Ca3PtGa3Si2 (P-62m, No. 189) by DFT-r2SCAN → mean imaginary dielectric constant ε₂ due to interband transitions at wavelengths of 800 to 2500 nm 17
Ba4La3YTe8 (R-3m, No. 166) by r2SCAN+rVV10 → mean imaginary dielectric constant ε₂ due to interband transitions at wavelengths of 800 to 2500 nm 2.1
Ti5Sb (P-62m, No. 189) by DFT-r2SCAN → mean imaginary dielectric constant ε₂ due to interband transitions at wavelengths of 800 to 2500 nm 39
Hf2Ru3Ga (P4/mmm) by DFT-r2SCAN → mean imaginary dielectric constant ε₂ due to interband transitions at wavelengths of 800 to 2500 nm 10
Ba2Sc2Bi2As (I4/mmm, No. 139) by r2SCAN+rVV10 → mean imaginary dielectric constant ε₂ due to interband transitions at wavelengths of 800 to 2500 nm 9.1
Ag12AlSn3 (P4/mmm) by DFT-r2SCAN → mean imaginary dielectric constant ε₂ due to interband transitions at wavelengths of 800 to 2500 nm 31
Zr10Ga3Sb3 (P-62m, No. 189) by DFT-r2SCAN → mean imaginary dielectric constant ε₂ due to interband transitions at wavelengths of 800 to 2500 nm 30
Mo3OsBe8 (P3m1) by DFT-r2SCAN → mean imaginary dielectric constant ε₂ due to interband transitions at wavelengths of 800 to 2500 nm 45